{"formula": "cesium barium niobium oxide CsBaNbO4", "sg": "Cmcm", "xc": "DFT (PBE)", "net magnetic moment μ [μB per atom]": 0.0}
{"formula": "Ca3B2O4F4", "sg": "C2", "xc": "HSE06 hybrid DFT", "calculated band gap [eV]": 7.4}